* surface reaction (CH3)2NNH2_ads → CH3N(CH2)NH2_ads + H_ads on Ru(0001) with 9.8 × 10¹⁴ cm⁻² of preadsorbed CO, in-plane cell area 1.02 nm²: rev-vdW-DF2 (remark: this method missed its lab check on clean surfaces' barriers; the layer rearranges into a higher form than its reference, and a lower one may exist) activation energy from the adsorbed reactant 0.63 eV, transition-state energy relative to that on the clean surface, both referenced to the gas phase 0.35 eV
* dissociation of adsorbed CHCF2 into adsorbed CCF2 and H on Ir(100): optB88-vdW//rev-vdW-DF2 (remark: the same calculation in rev-vdW-DF2 missed its lab check; the saddle has no imaginary mode on a rigid slab) activation energy from the adsorbed reactant 0.78 eV
* reaction Al(CH3CH(CH2)CH3)(acac)* → Al(acac)* + CH3CH(CH2)CH3* on Al/Cu-terminated η2-CuAl(001) (axes b < c < a), acac: acetylacetonate: rev-vdW-DF2 (remark: this method missed its lab check; the barrier may be too low, as DFT didn't follow the whole path; a much lower path may exist) activation energy from the adsorbed reactant 1.78 eV
* the reaction NH3* → NH2* + H* on Al/Ru-terminated RuAl(110): RPBE//rev-vdW-DF2 activation energy from the adsorbed reactant 1.31 eV, transition-state energy relative to the gas-phase reactant 0.69 eV
* reaction Rh(EtCp)(cod)* → Rh(cyclo[CCH2CH2CHCHCH2CH2CH])(EtCp)* + H* on Rh(100), cod: 1,5-cyclooctadiene: rev-vdW-DF2 (remark: this method missed its lab check; an adsorbed state has a lower form, perhaps behind a barrier; the path may rise further; only an estimate, as no saddle converged; further bonds break past the saddle) activation energy from the adsorbed reactant 0.11 eV
* the reaction C2H2* → 2 CH* on Sc/Si-terminated ScSi(010) (axes c < a < b): RPBE//rev-vdW-DF2 activation energy from the adsorbed reactant 1.36 eV, transition-state energy relative to the gas-phase reactant -0.04 eV
* reaction Ti(N(CH3)2)3(Cp)* → Ti(N(CH3)2)3* + (Cp)* on Si-terminated C49-TiSi2(021) (axes a < c < b): RPBE//rev-vdW-DF2 (remark: only an estimate, as no saddle converged; the reactant is unbound in this method, so this means little) activation energy from the adsorbed reactant 1.26 eV
* IrCl3* ⟶ IrCl2* + Cl* on a 8.3 nm⁻² I-precovered, Si-terminated IrSi(011) surface (b < a < c), in-plane cell area 1.57 nm²: r²SCAN+rVV10//rev-vdW-DF2 (remark: the same calculation in rev-vdW-DF2 missed its lab check on clean surfaces' barriers; the layer rearranges into a higher form than its reference, and a lower one may exist; it may split as it lands; only an estimate, as no saddle converged) activation energy from the adsorbed reactant 0.29 eV
* loss of one H atom from adsorbed CH3CH2CH3 to the surface, forming CH3CH2CH2* and H*, on Si-terminated Mo5Si3(110): r²SCAN+rVV10//rev-vdW-DF2 (remark: the same calculation in rev-vdW-DF2 missed its lab check) activation energy from the adsorbed reactant 1.02 eV, transition-state energy relative to the gas-phase reactant 0.67 eV
* cyclo[CH(CH2CH3)CH2CH2CH2CH2]* -> cyclo[C(CH2CH3)CH2CH2CH2CH2]* + H* on Al-terminated NiAl(100): rev-vdW-DF2 (remark: this method missed its lab check; further bonds break past the saddle) activation energy from the adsorbed reactant 1.13 eV, transition-state energy relative to the gas-phase reactant 0.58 eV
* BH3* → BH2* + H* on Mo(110) precovered with 10.7 O/nm², in-plane cell area 1.12 nm²: r²SCAN+rVV10//rev-vdW-DF2 (remark: the same calculation in rev-vdW-DF2 missed its lab check on clean surfaces' barriers; the layer rearranges into a higher form than its reference, and a lower one may exist; the layer has a lower arrangement that the search missed) activation energy from the adsorbed reactant 0.15 eV
* the reaction Zr(cyclo[C(CH3)CHCCHCH])* → Zr* + cyclo[C(CH3)CHCCHCH]* on Al-terminated D023-ZrAl3(110): rev-vdW-DF2 (remark: this method missed its lab check) activation energy from the adsorbed reactant 2.35 eV
* dissociation of adsorbed CH3I into adsorbed CH3 and I on Pt(111): optB88-vdW//rev-vdW-DF2 (remark: the same calculation in rev-vdW-DF2 missed its lab check) activation energy from the adsorbed reactant 0.68 eV, transition-state energy relative to the gas-phase reactant -0.39 eV
* Si3H8* → SiH3SiHSiH3* + H* step on Si-terminated t-WSi2(112) at a CO precoverage of 9.6 nm⁻², in-plane cell area 1.24 nm²: RPBE//rev-vdW-DF2 (remark: the surface itself rearranges; the layer rearranges into a lower form than its reference; the layer has a lower arrangement that the search missed; counts from the reactant's rearranged layer; the top may be too high, as its layer is in a higher form than the reactant's; the search may have missed a lower arrangement of the layer; may include a further rebuilding of the surface; the layer is metastable; the reactant is unbound in this method, so this means little; the top lies below the separated reactants or products) activation energy from the adsorbed reactant 1.73 eV
* the reaction CH3C(CH2)CH3* → CH3C(CH)CH3* + H* on Ni(111): rev-vdW-DF2 (remark: this method missed its lab check) activation energy from the adsorbed reactant 0.58 eV, transition-state energy relative to the gas-phase reactant -0.53 eV
* Si3H8* → SiH3SiH2SiH2* + H* step on Si-terminated NbSi2(10-12) at a CH3 precoverage of 7.8 nm⁻², in-plane cell area 1.53 nm²: RPBE//rev-vdW-DF2 (remark: the surface itself rearranges; it may split as it lands; may include a further rebuilding of the surface; getting through the layer probably has a higher barrier; the reactant is unbound in this method, so this means little) activation energy from the adsorbed reactant 0.80 eV